Calculated properties

DFT (r2SCAN) gives Co59B26Y15 metallic glass (remark: a learned potential made the glass) a specific heat capacity in the harmonic approximation at 100 K of 0.225 J/(g K), a specific heat capacity in the harmonic approximation at 150 K of 0.307 J/(g K), a specific heat capacity in the harmonic approximation at 200 K of 0.359 J/(g K), a specific heat capacity in the harmonic approximation at 250 K of 0.392 J/(g K), a specific heat capacity in the harmonic approximation at room temperature of 0.415 J/(g K) and a specific heat capacity in the harmonic approximation at 400 K of 0.443 J/(g K). r2SCAN+rVV10 gives a-Hf0.73Ba0.27O0.71N0.68 (remark: a learned potential made the glass) a specific heat capacity in the harmonic approximation at 100 K of 0.124 J/(g K), a specific heat capacity in the harmonic approximation at 150 K of 0.170 J/(g K), a specific heat capacity in the harmonic approximation at 200 K of 0.205 J/(g K), a specific heat capacity in the harmonic approximation at 250 K of 0.231 J/(g K), a specific heat capacity in the harmonic approximation at room temperature of 0.250 J/(g K) and a specific heat capacity in the harmonic approximation at 400 K of 0.274 J/(g K).